First-principles data

We ran r2SCAN+rVV10 on an Ar interstitial defect (Arᵢ) in Ag₂BeSnTe₄ (No. 121) (remark: with the framework broken) and found that its binding energy Eb of one inserted Ar atom is -2.03 eV. We ran DFT (r2SCAN) on an Ar interstitial defect (Arᵢ) in Ni₂Sn (No. 194) (remark: for that concentration alone, with the framework broken) and found that its binding energy Eb of one inserted Ar atom is -6.11 eV.